First-principles data

1. L12 Ni3Pd (Pm-3m, cubic), (111) facet, 8.4 Å film: LDA workfunction 5.43 eV
2. AgPb (Pm-3m, cubic), (110) facet, 7.8 Å film: r²SCAN (remark: doubtful: it includes the strain energy of another functional's geometry) surface energy γ 0.51 J/m2
3. ScTaFe2 (Fm-3m, cubic), (110) facet, 8.6 Å film: PBEsol (remark: doubtful) surface energy γ 2.46 J/m2
4. RuRhAl2 (P4/mmm, tetragonal), (110) facet, 6.3 Å film: PBEsol workfunction 4.82 eV